DFT results

* Ti3Co3Ge2Si (P-6): DFT (PBEsol) unit cell dimension a 6.040 angstrom, unit-cell parameter c 3.729 angstrom, crystal density 6.959 g/cm3, mean nearest-neighbour (NN) spacing 2.400 angstrom, minimum first-shell distance around Si 2.293 angstrom, first-shell Si bond distance (max.) 2.561 angstrom
* Ba2HfO4 (I4/mmm): DFT (PBEsol) unit cell dimension a 4.157 angstrom, unit-cell parameter c 13.40 angstrom, crystal density 7.413 g/cm3, mean nearest-neighbour (NN) spacing 2.242 angstrom
* ordered SnS$_{1.5}$Se$_{0.5}$ (P3m1), under biaxial strain of +0.75% in the (0001) plane: PBE+D3(BJ) unit cell dimension a 3.741 angstrom, unit-cell parameter c 23.33 angstrom, crystal density 4.847 g/cm3, mean nearest-neighbour (NN) spacing 2.622 angstrom, minimum first-shell distance around Se 2.699 angstrom, first-shell Se bond distance (max.) 2.702 angstrom
* HfC (R3m), under biaxial strain of -2.4% in the (11-20) plane: DFT (PBEsol) unit cell dimension a 3.570 angstrom, unit-cell parameter c 88.52 angstrom, crystal density 10.38 g/cm3, mean nearest-neighbour (NN) spacing 2.140 angstrom, minimum first-shell distance around C 2.109 angstrom, first-shell C bond distance (max.) 2.187 angstrom; vs lab value: unstrained HfC (cubic, Fm-3m): density 12.3 g/cm³ (293 K)